DFT results

Calculations on Ir on the Al site in AlN (aluminum nitride) (1 in 24) with PBEsol+SOC (remark: doubtful: differences from other cells or methods may come from unequal k-meshes, smearings or other settings) yield a highest spin magnetic moment among all atomic sites of 1.045 μB.
Calculations on Nb substituting for Ti in TiGa6 (P63/mmc) (1 in 6) with DFT-HSE06 yield a density of states within about 0.4 eV of the Fermi energy of 0.344 states/eV per atom.